First-principles data

1. HfZrN2 (space group C2/m), -1.5% uniaxial strain parallel to [001]: PBE average volume per atom 11.9 Å³ per atom
2. In4As3Sb (space group Fmm2): PBE theoretical band gap 0.00 eV